We ran HISS on an As vacancy with extra F near the Ga-terminated GaAs(001)/Al2O3 interface (interface 1 (cation-terminated upper (001) face of GaAs under Al2O3), 1.7 Å into GaAs) (remark: one site in one model; includes a wider rearrangement of the stack; its depth differs with its charge; the same calculation in HSE06 missed its lab check) and found that its +2/0 CTL relative to the GaAs VBM is 0.42 eV and its 0/-2 CTL relative to the GaAs VBM is 1.41 eV.
We ran r2SCAN+rVV10 on a shorted Hf0.5Zr0.5O2-based FeCAP (Pca21 phase, (111) orientation) with Pt(111) electrodes (6 cation planes thick, ordered alloy, fcc Pt strained to fit the film, abrupt single-domain model, polarization counted from cubic fluorite, with La in place of all the outermost cations and 1/2 O removed for each outermost cation at its top interface) (remark: not checked against measurements; an electrode reconstructed; such voltages were far off in lab checks, mostly with the wrong sign) and found that its Vbi at D = 0 (top electron barrier minus bottom) is 0.86 V.
When the ML SnSe2/ML In2Te3 vdW heterostructure (In2Te3 in the polar α-In2Se3 phase) (2×2 top layer, 30° interlayer rotation, √3×√3 polar bottom layer strained to fit, its intrinsic dipole pointing away from SnSe2 above its sixfold side) is calculated with optB86b-vdW (remark: not checked against measurements; sensitive to the choice of valence shells), the interlayer cohesive energy is 16.53 meV Å⁻² and the interlayer spacing d (between the facing atomic planes) is 3.330 Å.
When the etch step (*O)3SiF + HF(g) → (*O)2SiF2 + *OH (HF breaking the Si-O back bond) on amorphous SiO2 with 4.1 F per nm² (at the Si that starts bonded to F at 1.56, O at 1.61, O at 1.62 and O at 1.64 Å, whose 1.64 Å bond breaks, 1.45 nm² cell) is calculated with HSE06-D3(BJ)//r2SCAN+rVV10 with a ωB97M-V cluster correction (remark: not checked against measurements; one patch of a glass that a learned potential made; one site of one small amorphous model; the surface is metastable, as it has a lower form), the E_ads = E(surface + reactant) − E(surface) − E(reactant) is -0.25 eV and the product energy relative to the separated reactants is -1.19 eV.
We ran DD-r2SCAN on a copper interstitial defect in sapphire (Al2O3) (overall spin moment 1 μB when the defect charge is +2, 0 μB when it is +1) (remark: such values missed their lab check) and found that its photon energy of vertical emission on electron capture at charge +2, if radiative is 4.42 eV, its vertical optical ionization energy, electron to the conduction band, initial charge state +1 is 7.55 eV, its vertical photoluminescence energy for hole capture at charge +1 is 2.60 eV and its vertical absorption energy for exciting a valence band electron to the defect at charge +2 is 5.73 eV.
When an O atom (bonded to 2 Ga; to 3 Ga without the defect; 1.52 Å from the defect) at interstitial H (charge +1; as a hydroxyl; nearest metals Ga at 2.3 Å, Ga at 2.3 Å, Ga at 2.5 Å, Ga at 2.5 Å and Ga at 3.1 Å) in glassy Ga2O3 is calculated with HSE06 on r2SCAN geometries (remark: such values missed their lab check; a learned potential made the glass), the ¹⁷O NMR quadrupolar coupling parameter C_Q is -5.54 MHz.
When a shorted capacitor of wurtzite Al0.67Sc0.33N (0001) between Ti-ended TiN(111) electrodes (8 cation planes thick, ordered alloy with zigzag chains of the rarer cation, rock-salt TiN strained to fit the film, single domain, with Al in place of the metal of the electrode's first plane at its top interface, at the bottom electrode) is calculated with RPBE on r2SCAN+rVV10 geometries (remark: the same calculation in r2SCAN+rVV10 missed its lab check; the electrode is strained by up to 5.6%; an interface reacted; includes any change in the interface's bonding), the change in electron barrier height on polarisation reversal (pointing away from the electrode minus towards it) is -0.98 eV.
We ran DD-PBE0 on HSE06 geometries on F on C's site next to vanadium (V, which isn't a vacancy) on Si's site in 4H-SiC (space group P63mc) (4H polytype, charge +1, spin 3/2, on the hexagonal site of C and the quasi-cubic site of Si, about C1 symmetry, nucleus: Si with 4 C at 1.86 to 1.89 Å, 3.12 Å from the atom with the most spin) (remark: this charge is never the stable one; a state with opposed spins is lower; the ground state is unsure; the isotropic part lacks core polarization) and found that its isotropic hyperfine interaction with the ²⁹Si nucleus is -12.4 MHz and its silicon-29 dipolar hyperfine coupling constant (A∥ − A_iso)/2 is -0.61 MHz.
We ran ωB97X-D3(BJ) on the post-reactive complex for Ru(CH3)2Cl2 + Al(CH3)3 → Ru(CH3)3Cl + Al(CH3)2Cl (ligand exchange, gas phase) (triplet spin state) and found that its r(Ru–Cl) of the scissile bond is 2.51 Å, its ruthenium-chlorine bond order from Mayer analysis for the bond that the reaction breaks is 0.48, its r(Al–C) of the scissile bond is 4.16 Å, its aluminum-carbon bond order from Mayer analysis for the bond that the reaction breaks is 0.00, its Ru-C internuclear distance for the bond formed in going from reactants to products is 2.00 Å and its Mayer bond index of the Ru-C bond that the reaction creates is 1.11.
We ran binary-encounter-Bethe (BEB) theory on Hartree-Fock orbitals with an ωB97M-V threshold on gaseous InMe2(NH2) (name: amidodimethylindium) (remark: not checked against measurements) and found that its total electron-impact ionization cross section at 10 eV is 0.199 Å², its total electron-impact ionization cross section at 12 eV is 0.870 Å² and its total electron-impact ionization cross section at 15 eV is 2.04 Å².
When volume diffusion of sulfur in rhodium is calculated with RPBE (remark: the same calculation in r2SCAN missed its lab check), the total activation energy for diffusion is 2.08 eV.
When the transition state of the gas-phase protolysis Mo(N(CH3)2)4 + (CH3)2NNH2 → Mo(CH3N(CH3)NH)(N(CH3)2)3 + HN(CH3)2 (reaction path with spin multiplicity 1) is calculated with ωB97X-D3(BJ), the absolute value of the imaginary frequency is 1167 cm^-1 and the sum of Hirshfeld charges on the atoms of the first reactant is 0.13 e.